Computed values

HSE06 + SOC predicts that the junction between Hg$_{0.25}$Mg$_{0.75}$Se$_{0.75}$Te$_{0.25}$ and In$_{0.1875}$Al$_{0.8125}$As$_{0.375}$Sb$_{0.625}$, pseudomorphic on GaSb(110) (remark: this method failed a lab check: barrier for electrons) has a conduction-band edge of In$_{0.1875}$Al$_{0.8125}$As$_{0.375}$Sb$_{0.625}$ above that of Hg$_{0.25}$Mg$_{0.75}$Se$_{0.75}$Te$_{0.25}$ of 0.805 eV.
r2SCAN+rVV10 with HSE06 band edges predicts that I-43d Sc$_4$C$_3$(100) on I4/mmm SrO$_2$(001) has a valence-band edge of Sc$_4$C$_3$ above that of SrO$_2$ of 2.84 eV and a conduction-band edge of Sc$_4$C$_3$ above that of SrO$_2$ of -0.900 eV.
r2SCAN predicts that the GaN–a-Ta$_{0.6}$Zn$_{0.4}$O$_{1.9}$ interface (remark: a learned potential made the glass) has a gate dielectric density of 6.58 g/cm³ and an ion-clamped dielectric constant of the insulator of 3.77.
r2SCAN gives Zr$_2$InN MAX phase a net magnetization of 0.00 μB per atom.
r2SCAN+rVV10 gives a Pnma Ni$_2$Si(101)/F-43m AlP(110) junction (remark: this method failed a lab check: work of separation) an interfacial work of separation of 2.18 J/m2.
r2SCAN+rVV10 predicts that P42/mnm Bi2MgO6(101) on R-3 ZnPdF6(01-12) has an interfacial work of separation of 0.844 J/m2, a minimum distance across the interface d$_{min}$ of 1.97 Å and an interface dipole barrier of -1.86 eV.
r2SCAN+rVV10 with HSE06 band edges gives I4/mmm Ba$_4$As$_2$O(001) on P-1 CaGe$_2$O$_5$(10-1) a valence-band edge of Ba$_4$As$_2$O above that of CaGe$_2$O$_5$ of 2.83 eV and a conduction-band edge of Ba$_4$As$_2$O above that of CaGe$_2$O$_5$ of -0.706 eV.
HSE06 with r2SCAN's spin-orbit shift gives a bilayer with Ca(OH)$_2$ on top of SnS$_2$ a theoretical band gap of SnS$_2$ of 2.46 eV and a theoretical band gap of Ca(OH)$_2$ of 5.13 eV.